First-principles data

With HSE06, we obtain for the (100) HfMo₂Ta₆ surface (C2/m) (d_slab = 9.8 Å) (remark: doubtful: it includes the strain energy of another functional's geometry) a surface energy of 3.27 J/m².
Calculations on Al₃PdTa₂ (P6₃/mmc) with PBEsol yield an electronic DOS in a window of about ±0.4 eV centered on the Fermi energy of 0.389 states/eV per atom.
Calculations on the (001) thallium nickelate surface (Pnma) (d_slab = 10.4 Å) with HSE06 yield a magnetic moment of 0.20 μ_B/atom.
With WC, we obtain for CS₃Y₄ (I4/mmm) an electronic DOS in a window of about ±0.4 eV centered on the Fermi energy of 0.300 states/eV per atom.